First-principles data

| formula | symmetry | case | experiment | method | remark | result |
|---|---|---|---|---|---|---|
| trigonal MgIr₂Sn₂ | P3̄m1, No. 164 | -1.5% equibiaxial strain in (112̄0) | - | PBEsol | - | electronic DOS in a window of about ±0.2 eV centered on the Fermi energy 0.409 states/eV per atom; E(ε) − E(0) 6.682 meV per atom; average in-plane stress (tensile positive) -3.930 GPa |
| monoclinic SrZn₂F₆ | C2/m, No. 12 | +2.4% equibiaxial strain in (001) | - | r2SCAN | - | E(ε) − E(0) 4.540 meV per atom; average in-plane stress (tensile positive) 2.020 GPa |
| orthorhombic Ba₂Mg₂Al₅Ga | C222, No. 21 | - | - | r2SCAN | - | mean bond length at the Al site for 4-fold coordination 2.778 Å |
| PdNiSn4 | P4/mmm | - | - | MACE-MPA-0 (machine-learned potential) | - | c44 14.42 GPa; VRH Poisson's ratio 0.371; polycrystalline P-wave velocity 3.646 km s⁻¹; S-wave velocity of the polycrystalline material 1.649 km s⁻¹; θD from elastic constants 196.2 K |
| monoclinic CaTlSbBr₂Cl₄ | C2, No. 5 | - | - | PBEsol | without LO-TO splitting | maximum zone-center phonon frequency (no LO-TO splitting) 237 cm^-1 |
| SnSi6C | P3m1 | at 10 GPa | - | r2SCAN | - | lowest ω_opt(Γ) (< 0 if imaginary) 40.41 cm^-1 |
| cubic TiHfNbIr | F4̄3m, No. 216 | - | - | PBEsol | - | θD from elastic constants 299.7 K |
| cubic barium hexafluorotitanate | Fm3̄m, No. 225 | - | - | LDA | doubtful | electron effective mass m* 4.00 m_0 |
| trigonal Ba₃Zr₂PbO₉ | P3̄m1, No. 164 | -1.5% equibiaxial strain in (0001) | - | r2SCAN | - | perpendicular strain ε⊥ along the (0001) normal 1.158 % |
| rhombohedral YNaSTe | R3m, No. 160 | fixed YInSTe cell | - | PBEsol | - | calculated minimum vertical band gap 1.857 eV |
| triclinic GaClBr₂ | P1, No. 1 | - | - | rVV10 | - | volume 27 A^3/atom |
| Nb3Ru4Ir | I4/mmm | - | - | WC | - | electronic DOS in a window of about ±0.2 eV centered on the Fermi energy 1.055 states/eV per atom |
| tetragonal K₃CdH₅ | I4/mcm, No. 140 | - | - | rev-vdW-DF2 | - | calculated minimum vertical band gap 3.540 eV |
| w-boron nitride | P6₃mc, No. 186 | uniaxial [112̄0] strain of -1.2% | unstrained BN (hexagonal, P63/mmc): band gap 5.9 eV (direct) | PBEsol | - | calculated band-gap energy 4.9 eV |
| tetragonal FeIr₂Rh | I4̄m2, No. 119 | pressurized to 2 GPa | - | r2SCAN | - | electronic DOS in a window of about ±0.2 eV centered on the Fermi energy 0.700 states/eV per atom; Fermi velocity averaged over the Fermi surface 4.025 10⁵ m/s; degree of spin polarisation around EF 7.08 %; maximum site-projected spin moment 3.246 μ_B |
| rhombohedral InAl₂ | R3̄m, No. 166 | - | - | HSE06 | - | calculated band-gap energy 0.0 eV |
| cubic TaRu₃ | Pm3̄m, No. 221 | - | - | HSE06 | - | volume 14 A^3/atom |
| monoclinic Cd₄TaNbN₆ | C2, No. 5 | - | - | PET-OMat-S (machine-learned potential) | - | formation energy per atom -0.2 eV per atom |
| tetragonal BaSr₃Cl₄I₄ | I4mm, No. 107 | fixed BaSr₃Cl₄Br₄ cell | - | DD-r2SCANH | - | calculated minimum vertical band gap 4.614 eV |
| La2PtNiZn4 | Amm2 | - | - | SevenNet-l3i5 (machine-learned potential) | - | formation energy per atom -0.6 eV per atom |
| orthorhombic Mg₂ZnO₃ | Immm, No. 71 | uniaxial [001] strain of -0.8% | - | PBEsol | - | calculated minimum vertical band gap 3.579 eV |
| rhombohedral MgLu₂GeO₆ | R3, No. 146 | +1.2% equibiaxial strain in (0001) | - | r2SCAN | - | E(ε) − E(0) 3.907 meV per atom; average in-plane stress (tensile positive) 4.660 GPa |
| rhombohedral Ga₅N₂PAs₂ | R3m, No. 160 | - | - | PBEsol | - | formation energy per atom -0.1 eV per atom |
| rhombohedral CuLaO₂ | R3̄m, No. 166 | - | - | PBEsol | - | volume 13 A^3/atom |
| Al5P3Se3 | Pmm2 | - | - | HSEsol | - | electron effective mass m* 0.36 m_0 |
| tetragonal digallium pentatelluride | I4/m, No. 87 | uniaxial [100] strain of +0.75% | - | HSE12 | without LO-TO splitting | maximum zone-center phonon frequency (no LO-TO splitting) 240 cm^-1 |
| rhombohedral InGa₄N₃As₂ | R3m, No. 160 | - | - | MACE-MPA-0 (machine-learned potential) | - | lowest ω_opt(Γ) (< 0 if imaginary) 36.99 cm^-1 |
| rhombohedral Ga₄AlBN₆ | R3, No. 146 | pressurized to 2 GPa | - | r2SCAN | without LO-TO splitting | maximum zone-center phonon frequency (no LO-TO splitting) 811 cm^-1 |
| InGaAlSb3 | Cmc21 | - | - | r2SCAN | - | crystal density 5.138 g cm⁻³; average nearest-neighbour interatomic distance 2.689 Å; a-axis length 4.431 Å; b 23.06 Å; lattice constant c 7.298 Å; average nearest-neighbor distance at the 4-coordinate Sb site 2.724 Å |
| monoclinic LaYSc₂Au₄Al₄ | C2/m, No. 12 | - | - | PET-OMAD-S (machine-learned potential) | - | volume 20 A^3/atom |
| LaAlS2 | Pmn21 | - | - | HSE06 | - | volume 22 A^3/atom |
| Ba2LaTaO6 | C2/m | -3% biaxial strain in the (001) plane, other dimensions held | - | HSE06 | - | calculated minimum vertical band gap 5.312 eV |